Calculated properties

cubic V$_6$CoAl [Pm$\bar{3}$] by DFT (r2SCAN) → volume 12.9 Å³/atom
triclinic C$_7$H$_2$BrF$_4$NO [P$\bar{1}$] by r2SCAN+rVV10 → elastic constant (C24) -2.7 GPa, elastic constant (C25) -1.1 GPa, elastic constant (C26) 6.6 GPa, elastic constant (C34) -4.4 GPa, elastic constant (C35) 18.6 GPa, elastic constant (C36) 0.4 GPa